Calculated properties

According to r2SCAN+rVV10, a top Ag atom (originally bonded to 4 Cl) carrying 1 I (the surface has 1 Cl fewer) on AgCl(100) facet (1.81 nm² supercell) (remark: the whole slab distorted, so it may not be the real surface) has a Bader partial charge on the silver atom of 0.57 e, an outward relaxation of the Ag atom of -0.02 Å, a shortest bond length between the Ag atom and the surface of 2.60 Å and a number of surface atoms still bonded to the Ag atom of 4.
At the r2SCAN level, Ag$_\text{i}$ in yttrium aluminum garnet (Al$_5$Y$_3$O$_{12}$) (remark: the guest may have taken a host atom's site) shows a silver Bader net charge at a total defect charge of -1 of -0.64 e.